First-principles data

- B/P co-doped amorphous silica (3 B and 2 P per 14 Si, Si$_{28}$B$_6$P$_4$O$_{75}$ supercell), reaction P-O + HF → P-F + H-O of one molecule with one P-O bond, at one 1.57 Å bond picked for a low transition state and for a low product, with the attacked P bonded to 4 O, and the leaving O to 1 P and 1 Si at an angle of 151° to the bond: r2SCAN+rVV10 (remark: this method missed its lab check on reaction energies; the glass is a bond-switching model) energy of reaction from the separated gas molecule and glass, negative when energetically favored -0.76 eV
- second intermediate in the aqueous cleavage of the Ge-O bond of GeCl(OH)2-OGeH3 (a cluster model of GeO2) by HF with H3O⁺, 3 further explicit waters, etchant at 1 mol/L, its parts already together, associative path; at this point: adduct: B3LYP-D4/C-PCM d(Ge–O) for the bond to the leaving group 1.954 Å, Ge-F bond length (entering group) 1.833 Å, angle subtended at the central atom by the added group and the leaving group 176 °
- amorphous gallium zinc oxide with an atomic Ga:Zn ratio of 1:5, Zn atom (neighbours O at 1.96, 2.02 and 2.15 Å; H at 1.62 Å; nearest metal Zn at 2.81 Å; 1.62 Å from the defect) at interstitial H (charge -1; as H on metal; nearest metals Zn at 1.6 Å, Zn at 1.7 Å, Zn at 2.2 Å, Zn at 2.8 Å and Zn at 3.2 Å): DFT-r2SCAN (remark: such values missed their lab check; a learned potential made the glass; usually not the lowest form at this charge; includes a lasting rearrangement of the glass) ⁶⁷Zn NMR quadrupolar coupling parameter C_Q -20.1 MHz, quadrupole asymmetry parameter η 0.68
- orthorhombic (Pca2_1) Hf$_{0.5}$Zr$_{0.5}$O$_2$(111) ferroelectric capacitor with Ru(0001) electrodes at zero bias, 6 cation planes thick, ordered alloy, hcp Ru strained to fit the film, abrupt single-domain model, polarization counted from cubic fluorite, with W in place of all the outermost cations and 1 O added for each outermost cation at its top interface, at the bottom electrode: spin-polarized r2SCAN+rVV10 on geometries relaxed without spin (remark: the same calculation in r2SCAN+rVV10 missed its lab check; includes any change in the interface's bonding) Φ$_n$(P away from electrode) − Φ$_n$(P toward electrode) -0.21 eV
- substitutional Ru atom in the topmost atomic layer of the stepped Ir(211) surface: rev-vdW-DF2 height h of Ru above the top atoms of the bare surface -0.01 Å, off-site displacement of Ru 0.01 Å, minimum Ru–Ir interatomic distance 2.60 Å, Bader charge of the ruthenium atom 0.24 e, maximum displacement of the host atoms 0.02 Å
- Si$_{32}$P$_4$O$_{74}$ supercell representing PSG with Si/P = 8, reaction P=O + HF → P(F)-OH of one molecule with one P=O bond, at one 1.46 Å bond picked as typical, with the attacked P bonded to 4 O, and the double bond's O to 1 P, before the molecule comes: r2SCAN+rVV10 (remark: the glass is a bond-switching model) net charge on the attacked P by Bader partitioning 3.78 e, Bader atomic charge of O in the double bond -1.48 e
- gaseous Ru(allyl)Cl(CO)2, name: (allyl)dicarbonylchlororuthenium: binary-encounter-Bethe (BEB) theory on Hartree-Fock orbitals with an ωB97M-V threshold (remark: not checked against measurements; Hartree-Fock's electronic state may differ from DFT's) Maxwell-averaged electron ionisation rate coefficient ⟨σv⟩ at T$_e$ = 2 eV 5e-16 m³/s, Maxwell-averaged electron ionisation rate coefficient ⟨σv⟩ at T$_e$ = 3 eV 3.8e-15 m³/s, Maxwell-averaged electron ionisation rate coefficient ⟨σv⟩ at T$_e$ = 5 eV 2.4e-14 m³/s, Maxwell-averaged electron ionisation rate coefficient ⟨σv⟩ at T$_e$ = 10 eV 1.3e-13 m³/s
- isolated system of one neutral chromium atom and one neutral osmium atom, lowest-lying state found, measured from the free-atom dissociation limit: scalar-relativistic ωB97M-V (remark: not checked against measurements) two-body interaction energy at 0.7 Å separation 687.5 eV, two-body interaction energy at 0.8 Å separation 384.8 eV, two-body interaction energy at 0.9 Å separation 221.0 eV
- gas-phase ion-pair formation e⁻ + MoCl(PMe3)2 → MoCl(PMe3)⁻ + PMe3⁺ + e⁻: B2GP-PLYP-D3(BJ)//ωB97X-D3(BJ) (remark: not checked against measurements; spin-contaminated; an electronic state is unsure) thermodynamic threshold (T = 0 K) 8.71 eV
- hydroxylated wurtzite ZnO(0001) with 5.6 bridging OH/nm², reaction O-H* + SiH2Cl2 → O-SiH2Cl* + HCl (first ligand exchange), A = 1.08 nm² per surface cell: r2SCAN+rVV10 (remark: not checked against measurements; other bonds change too; the polar slab has an unscreened field) reaction energy from separated reactants to separated products -0.56 eV
- α-quartz SiO2 (P3221), C on Si's site next to Hf on Si's site, charge 0, C1 symmetry, local vibrational mode: the 4th highest of 5, in a phonon gap: DFT-r2SCAN (remark: its lab check passed, but had no case like this; the structure may be metastable in r2SCAN) harmonic frequency 933 cm-1, harmonic vibrational wavenumber after ¹²C → ¹³C isotopic substitution of the defect's C 919 cm-1
- SrPtIn$_4$ (Cmcm, No. 63), r2SCAN-relaxed structure, a < c < b: r2SCAN+SOC + Boltzmann transport with a constant mean free path (remark: the same calculation in r2SCAN missed its lab check) apparent carrier concentration from the magnitude of the mean Hall coefficient at 295 K 14.0 ×10²² cm⁻³, ratio of Hall mobility to mean free path (in nm) at 295 K 0.232 cm² V⁻¹ s⁻¹
- Al adatom on the La-terminated C15 Al$_2$La(331) surface, most stable termination, unreconstructed: PBEsol + transition-state theory with r2SCAN vibrations (remark: the same calculation in r2SCAN missed its lab check on pure metals' adatoms; this ideal face wouldn't be stable in equilibrium) log10 of the [$\bar{1}$10]-direction defect diffusion coefficient in cm²/s at 300 °C -12.1
- 4-layer stack of BN in Ab Bc Ab Bc stacking, atomic planes listed from the bottom, A/B/C for anions and a/b/c for cations: HSE06 on r2SCAN+rVV10 geometries (remark: not checked against measurements) fraction of the CBM probability density in layer 1 from the bottom 9 %, fraction of the CBM probability density in layer 2 from the bottom 46 %, fraction of the CBM probability density in layer 3 from the bottom 31 %, fraction of the CBM probability density in layer 4 from the bottom 14 %
- TiCp(NH)Cl3 adsorbed on N/Ti-terminated TiN(100): rev-vdW-DF2 length of the Ti–N bond in the adsorbed state 1.85 Å
- In-Ga-Zn oxide (amorphous, 1:3:6 metal atomic ratio), O atom (bonded to 1 Ga and 2 Zn at 1.78 to 1.97 Å), defect-free quenched configuration #2: LAK on r2SCAN geometries (remark: such values missed their lab check; a learned potential made the glass) ¹⁷O C_Q 4.55 MHz
- clean Ru(0001) surface, reaction Hf(OtBu)4 → Hf(OtBu)3* + OtBu* (Hf(OtBu)4 = tetrakis(tert-butoxo)hafnium) at a full inhibitor layer of bis(dimethylamino)dimethylsilane (bound by SiMe2(NMe2)2 → SiC6H17N2* + ½ H2; 1.9 per nm²), A = 1.57 nm² per cell: optB88-vdW//r2SCAN+rVV10 (remark: not checked against measurements; from a constrained structure, not a true saddle; the inhibitors move aside, over an unknown barrier) ΔE$_{TS}$ (vs. separated reactants) 3.13 eV, barrier height measured from the adsorbed state 4.33 eV, inhibitor-induced shift in transition-state energy (inhibited minus uninhibited surface, each at its best site) 5.05 eV
- hydroxylated m-ZrO$_2$($\bar{1}$11) with 4.5 × 10¹⁴ bridging OH/cm², reaction O-H* + HfCl4 → O-HfCl3* + HCl at a full inhibitor layer of trimethoxy(propyl)silane (bound by Si(nPr)(OMe)3 + H* → SiC5H13O2* + CH4O; 2.3 per nm²), less one molecule per cell,, lateral cell area 1.33 nm², under 10 Pa of gas: transition-state theory on HSE06-D3(BJ)//r2SCAN+rVV10 (remark: not checked against measurements; with estimated vibrations) Arrhenius activation energy for desorption of the gaseous product at 250 °C 0.43 eV, 250 °C desorption rate constant of the gaseous product, as log10(k/s⁻¹) 11.1
- AlH(CH$_3$)$_2$ adsorbate on Al$_3$Ta(110), Al-terminated: r2SCAN+rVV10//rev-vdW-DF2 (remark: the same calculation in rev-vdW-DF2 missed its lab check on binding energies) harmonic Gibbs free energy of adsorption at 10 Pa and 200 °C -0.54 eV, harmonic Gibbs free energy of adsorption at 10 Pa and 300 °C -0.25 eV, harmonic Gibbs free energy of adsorption at 10 Pa and 400 °C 0.03 eV
- anation of [Fe(H$_2$O)$_6$]³⁺ by C$_2$H$_3$N$_4$⁻ in aqueous medium to yield [Fe(C$_2$H$_4$N$_4$)(OH)(H$_2$O)$_4$]²⁺ and H$_2$O, ligand, in any protonation state: 3-amino-1,2,4-triazole: ωB97M-V/C-PCM//B3LYP-D4 with no outer waters (remark: the same calculation in ωB97M-V/SMD missed its lab check) log stability constant (log₁₀ K) at 25 °C 38.1
- Ni$_2$Al$_3$ (P$\bar{3}$m1, No. 164), point defect Vac$_{Ni}$: LAK + defect scattering theory (remark: not checked against measurements) direction-averaged residual resistivity per atomic percent in the dilute limit 11.3 μΩ cm per at.%
- N_Ni in NiSi(010) (Ni/Si-terminated, site depth 0.1 Å), axis convention b < a < c, N relaxes away from the substitutional site: rev-vdW-DF2 (remark: this method missed its lab check on pure metals) substitution energy of N for Ni (N referenced to gas-phase NH$_3$ minus 3/2 H$_2$, Ni to ferromagnetic bulk Ni) 0.96 eV, ΔE$_{seg}$ (this site minus the equivalent site at 5.0 Å depth) -1.74 eV
- perovskite cell of 8 SrTiO$_3$ units with 1 of its titanium atoms replaced by cerium, stress-free, space group R3, pseudocubic axes a ≤ b ≤ c: DFT-PBEsol (remark: not checked against measurements; the cell is polar, so this may be a frozen ferroelectric's response; omits the quantum motion that keeps real SrTiO3 non-polar; includes local shifts around the defects) ionic contribution to the polarization based on formal charges 25.6 μC cm⁻²
- bond cleavage in Mo(NH$_3$)Cl* yielding Mo(NH$_3$)* and Cl* on the Mo/N-terminated (001) facet of β-phase Mo$_2$N: rev-vdW-DF2 (remark: this method puts whole depositions too far uphill) surface reaction energy ΔE, each adsorbate in its own cell 0.21 eV